Calculated properties

When Zr_Ru^{0} in ZrRuIrAl in F-43m (32-atom cell, from the pure elements) is calculated with SevenNet-l3i5 (machine-learned potential), the defect formation energy is 1.60 eV.

When Al_W in SrWO4 in C2/c (1 in 4) is calculated with PBEsol+SOC, the net spin magnetization integrated over the cell is 2.999 μ_B, the largest local spin magnetic moment μ_spin is 0.557 μ_B and the largest orbital moment magnitude on any atom is 0.004 μ_B.

When CaAg4P2 in P4_2/mnm is calculated with PET-OMat-S (machine-learned potential), the average volume per atom is 19.0 Å^3/atom.

When Ti3Rh4Au(10-10) surface in R-3m (6.3 Å film) is calculated with HISS, the workfunction is 4.00 eV.

We ran HSEsol on a neutral C vacancy (site 5 of 6) in Nb2WSi3C6 in P3m1 (48-atom cell) and found that its density of states within about 0.4 eV of the Fermi energy is 0.226 states/eV per atom.

We ran r²SCAN on VPdS2 in P-6m2 and found that its density of states within about 0.2 eV of the Fermi energy is 0.594 states/eV per atom and its mean magnitude of the group velocity on the Fermi surface is 2.970 10⁵ m/s.

When MnPdS2(11-20) surface in R-3m (7.8 Å film) is calculated with vdW-DF2, the net magnetization is 0.76 μB per atom.

We ran PET-OMAD-S (machine-learned potential) on Ta4AlGe in I422 and found that its softest optical mode frequency at q = 0 (negative if unstable) is 92.02 cm-1.